Calculated properties

PBEsol gives orthorhombic Ta₂V₂CN₃ (Fmm2) a mixing energy relative to TaVN₂ and TaVC₂ in the Pmm2 structure of -13.93 meV atom⁻¹.